Computed values

slab model of the orthorhombic Pca21 ZrO2 (011) surface (free-standing, 8 cation layers), polar direction c, N-for-O substitution on the positive side and F-for-O on the negative side, each at 1 per 38 Å²
functional: r2SCAN+rVV10
remark: not checked against measurements
surface stress along the cell's 5.27 Å edge (positive if tensile): 0.00 N/m
surface stress perpendicular to the cell's 5.27 Å edge (positive if tensile): 5.09 N/m
magnitude of the shear surface stress along the cell's 5.27 Å edge: 0.31 N/m